formula & symmetry & system & theory & remark & result & observed \\
\hline
H2 La1 O4 Yb1 & Pm & - & r²SCAN & 4f levels left out & calculated band gap 4.32 eV & - \\
Mg2CdO3 & C2/c & - & MACE-MPA-0 (machine-learned potential) & - & volume 11.1 Å³ per atom & - \\
beta-cristobalite-type germanium oxide & I-42d & (110) surface plane, 5.4-Å-thick slab & PBEsol & - & surface energy 1.51 J/m² & - \\
beta-NaFeO2-type zinc germanium dinitride & - & Au substitutional on Zn, site fraction 1/8 & MS0 & - & net spin moment of the cell 1 μB; largest spin moment on one atom 0.335 μB & - \\
Al5 Sc2 Zr1 & I4/mmm & neutral Zr vacancy, 32 atoms per supercell & HSE06 & - & density of states within about 0.4 eV of the Fermi level 0.359 states/eV per atom & - \\
Ag1 Mg1 Pd1 Zr1 & F-43m & (110) surface plane, 4.6-Å-thick slab & LDA & doubtful: it includes the strain energy of another functional's geometry & surface energy 1.50 J/m² & - \\
Fr2CuF5 & P4/mmm & - & TASK & - & density of states within about 0.4 eV of the Fermi level 0.281 states/eV per atom; spin polarisation near the Fermi level 48.56 %; largest spin moment on one atom 1.000 μB & - \\
ScZr2Au6 & C2/m & (100) surface, 8.6 Å film & r²SCAN & - & density of states within about 0.2 eV of the Fermi level 0.544 states/eV per atom & - \\
V2CGe & P63/mmc & (11-20) surface, 7.4 Å film & HSEsol & - & calculated band gap 0.00 eV & bulk V2CGe (MAX phase, P63/mmc): band gap = 0 eV (a metal, no gap) \\
Al5 La1 Rh1 & P4/mmm & neutral La vacancy, 28 atoms per supercell & r²SCAN & - & mean outward shift of the defect site's first shell of neighbours -0.153 Å; largest shift of a host atom 0.199 Å & - \\
TiPt4Se8Te2 & P3m1 & neutral Te vacancy (site 1 of 2), 45-atom cell, from the pure elements & r2SCAN+D3(BJ) & - & formation energy 1.58 eV & - \\
Pb1 S1 Se1 Sn1 & P2/m & neutral Sn-on-S antisite defect, 32-atom cell, chemical potentials of the pure elements & PET-MAD-S 1.6 (machine-learned potential) & - & formation energy 2.14 eV & - \\
CaFe2SiP & I4mm & (100) surface, 7.7 Å film & r²SCAN & doubtful & work function 3.98 eV & - \\
NiAuIn2 & P-3m1 & (11-20) surface, 4.2 Å film & HSE06 & - & calculated band gap 0.00 eV & - \\
Ba2 Ga6 Pd1 Pt1 & R-3m & (11-20) surface plane, 6.5-Å-thick slab & WC & doubtful: it includes the strain energy of another functional's geometry & surface energy 0.90 J/m² & - \\
Al1 Ga2 Hf1 Ni1 Ru2 Ti2 & Amm2 & - & PET-OMat-S (machine-learned potential) & - & shear modulus (Hill average) 53.09 GPa; Young's modulus (Hill average) 142.3 GPa; highest zone-centre vibration of the computed cell 330.2 cm⁻¹; energy of mixing from Ti3Ru2NiGa2Al and Hf3Ru2NiGa2Al in the Amm2 structure 11.54 meV/atom; Poisson's ratio (Hill average) 0.341; longitudinal speed of sound in a polycrystal 5.115 km/s & - \\